Simulation summary

Formula; Symmetry; Case; measured; Functional; Result
tetragonal moly disilicide; -; -; formation enthalpy -132 kJ/mol; PBE; ΔHf -0.49 eV/atom
K1 O2 Sc1; R-3m, #166; -; -; r2SCAN; ΔHf -3.04 eV/atom
KIr2P2; I4/mmm; (001) surface, another cut; -; PBE; E_surf 0.47 J/m^2
Be1 Ir3 Pa1; Pm-3m, #221; -; -; r2SCAN; bulk elastic modulus 235 GPa